DFT results

| Compound | Case | Theory | Pt–Cl bond length [Å] | Minimum platinum–oxygen bond length to an OH ligand [Å] | Maximum Pt–O bond length to a hydroxide ligand [Å] | r(Pt–O_water) [Å] |
|---|---|---|---|---|---|---|
| aqueous [PtCl(OH)2(H2O)]⁻ | square planar, singlet | B3LYP-D4/C-PCM with no outer waters | 2.358 | 1.992 | 2.026 | 2.122 |